DFT results

[DFT-PBEsol] MnP-type PtGe(010) surface, 7.4 Å film: density of states within about 0.4 eV of the Fermi level = 0.463 states/eV per atom
[DFT-PBEsol] intermetallic Co₂Cu in P2/m, No. 10: density of states within about 0.4 eV of the Fermi level = 1.119 states/eV per atom, spin polarisation near the Fermi level = -67.30 %, largest spin moment on one atom = 1.673 μB
[DFT-PBE] rhombohedral Sb in R-3m, No. 166, Si_Sb center, under +1.5% of biaxial strain in the (0001) plane, 1 in 32: density of states within about 0.4 eV of the Fermi level = 0.279 states/eV per atom
[DFT (LDA)] intermetallic MgAg₂Al in Fm-3m, No. 225, Pd_Ag center, 1 in 16: density of states within about 0.4 eV of the Fermi level = 0.239 states/eV per atom